Calculated properties

1. gas-phase reaction RuO4 + Si(OSiH3)3 → RuO3 + Si(O)(OSiH3)3, second reactant: a molecular model of an E′ centre, which is a threefold Si with an unpaired electron; surface modeled: silica: PW6B95-D3(BJ)//ωB97X-D3(BJ) (remark: not checked against measurements; the pair has a much lower bound form, so the molecule may stay on the site instead) enthalpy of reaction at 298 K -136.7 kJ mol⁻¹